DFT results

a P vacancy near the interface of Al2O3 on In-terminated InP(001), 1.9 Å into the InP from interface 2, the lower cation-terminated (001) face of InP against Al2O3, at a site bonded to 4 In
functional: DFT-HSE06
remark: one site in one model; one charge is only metastable; this method missed its lab check; includes rebonding
position of the vertical -3 → -2 level above the top of the valence band of InP: 1.36 eV
ionic relaxation energy in charge state -2 after a vertical transition from charge state -3: 0.40 eV
offset ΔQ of the potential energy minima in the configuration coordinate diagram, -2/-3: 6.4 amu^½ Å